With DFT (r2SCAN), we obtain for a junction of two C11b-phase MoSi$_2$(110) electrodes with interfacial C at an areal density of 2.8 atoms nm⁻² (listed from the bottom up, close-packed rows parallel) (remark: an idealized interface) a net Bader charge per unit area of the C of -5.2 e/nm².
Calculations on bcc-W(110)/TiN/bcc-W(110) with a roughly 10 Å melt-quenched TiN layer (the lowest in energy of 3 small samples, listed from the bottom up, close-packed rows parallel) with RPBE (remark: the same calculation in r2SCAN missed its lab check; a learned potential made the glass; the film is partly ordered) yield a rigid-separation work at the weakest cleavage plane of 4.10 J m-2, a work of separation with relaxation, at the weakest rigid cut of 2.32 J m-2, a rigid-cut work of separation, lower W/TiN of 6.40 J m-2 and a rigid work of adhesion of the TiN/top W interface of 4.73 J m-2.
With transition-state theory on r2SCAN+rVV10, we obtain for an isolated Ir adatom on Ir(111) with in-surface Zn at a concentration of 1/4 ML (remark: not checked against measurements; the added element's arrangement is assumed) a hopping rate per path in the easiest direction at 25 °C of 1.8 s⁻¹, a hopping rate per path in the easiest direction at 100 °C of 500 s⁻¹, a hopping rate per path in the easiest direction at 250 °C of 290000 s⁻¹ and a hopping rate per path in the easiest direction at 400 °C of 9.9e+06 s⁻¹.
Calculations on orthorhombic Pd$_2$Ga (space group Pnma, No. 62) (r2SCAN structure, axes b < a < c) with PBEsol + Boltzmann transport with a constant relaxation time (remark: the same calculation in r2SCAN missed its lab check on Hall coefficients for a constant mean free path) yield an ordinary low-field Hall coefficient R$_H$ for B ∥ a at 295 K (negative for electrons) of 1.95 ×10⁻¹⁰ m³/C, an initial slope dρ_H/dB of the ordinary Hall resistivity for B ∥ b at 295 K (negative if electron-like) of 0.239 ×10⁻¹⁰ m³/C, a low-field ordinary R$_H$ (295 K, H ∥ c) of 3.06 ×10⁻¹⁰ m³/C and an orientationally averaged weak-field ordinary Hall coefficient at 295 K of 1.75 ×10⁻¹⁰ m³/C.
Calculations on a single Cu adatom at a close-packed step of Ta(110) with DFT (PBEsol) yield a step-foot site energy referenced to the terrace of -0.402 eV.
Calculations on the gas-phase dissociation RhCp(C2Me2)(CO) → RhCp(CO) + MeC≡CMe (C2Me2: 2-butyne) with B2GP-PLYP-D3(BJ)//ωB97X-D3(BJ) (remark: not checked against measurements; a ground state's spin is unsure) yield a BDE at 0 K of 2.07 eV.
With detailed balance with unit sticking on r2SCAN+rVV10//rev-vdW-DF2, we obtain for CH3Cl adsorbed on Sc/Si-terminated ScSi(010) (axes c < a < b) (remark: the same calculation in rev-vdW-DF2 missed its lab check on binding energies; the program warned about an electronic state) a log10 of the rate constant for desorption in s⁻¹ at 200 °C of 8.4, a log10 of the rate constant for desorption in s⁻¹ at 300 °C of 9.4 and a log10 of the rate constant for desorption in s⁻¹ at 400 °C of 10.1.
With DFT (r2SCAN), we obtain for an O atom (bonded to 4 Zn; 3.13 Å from the defect) at an O vacancy (charge +2; the missing O was bonded to 2 In and 2 Zn; nearest metals Zn at 2.3 Å, In at 2.6 Å, Zn at 2.8 Å, In at 2.8 Å and Ga at 3.1 Å) in amorphous phase of In-Ga-Zn-O with 5:1:3 cation stoichiometry (remark: not checked against measurements; a learned potential made the glass; includes a lasting rearrangement of the glass; without the cell's charged background, about 0.2 eV higher per unit of positive charge; with the core hole its sign may differ) an initial-state O 1s core-level binding energy shift relative to the O average in the defect-free film of 0.98 eV and an initial-state oxygen 1s core-electron binding energy minus that of the same atom without the defect of 0.42 eV.
With DFT (r2SCAN), we obtain for a vanadium substitutional in cubic carbon (C) (space group Fd-3m, No. 227) (in its lowest form at each charge) a relaxation volume in charge state 0 of 11.0 Å3, a minimum dE_f/dε over defect orientations for biaxial tensile strain in the (001) plane, charge state 0 of -582 meV/%, a largest (most positive or least negative) strain derivative of the formation energy among defect orientations, (001) biaxial tension, q = 0 of -496 meV/%, a strain sensitivity of the defect formation energy under [110] uniaxial tensile stress, signed minimum over orientations (q = 0) of -287 meV/% and a strain derivative of the defect formation energy for uniaxial stress along [110] (tensile strain positive), charge state 0, maximum over defect orientations of -245 meV/%.
Calculations on the reaction Si-O + NH3 → Si-NH2 + H-O of one molecule with one Si-O bond in P2O5-SiO2 glass with an atomic ratio Si:P of 8:1 (model composition Si$_{32}$P$_4$O$_{74}$) (at one 1.6 Å bond picked as typical, with the attacked Si bonded to 4 O, and the leaving O to 2 Si at an angle of 161° to the bond) with PBE0-D3(BJ) on r2SCAN+rVV10 geometries (remark: the glass is a bond-switching model; the attacked bond doesn't fully break) yield a theoretical E$_g$ (Γ point, TS) of 7.13 eV and a theoretical zone-centre energy gap of the cell at the product geometry of 7.87 eV.
Calculations on the reaction AsH3 → AsH2* + H* (opening one of the surface's Si-O bonds) on dried amorphous SiO2, with strained, exposed Si and 1.4 free OH per nm² (1.45 nm² cell) with ωB97M-V//r2SCAN+rVV10 (remark: r2SCAN+rVV10 missed its lab check on barriers; one patch of a glass that a learned potential made; the slab has a lower form) yield an activation energy from the adsorbed state of 1.33 eV and a transition-state energy relative to the separated reactants of 0.97 eV.
Calculations on the oxidative addition Ru(tmm)(CO)$_2$(g) + NH$_3$(g) → RuH(NH$_2$)(tmm)(CO)$_2$(g) (tmm: trimethylenemethane) with ωB97X-D3(BJ) (remark: a species has a lower, rearranged form) yield a charge on the ruthenium centre in the product by Hirshfeld partitioning of 0.38 e.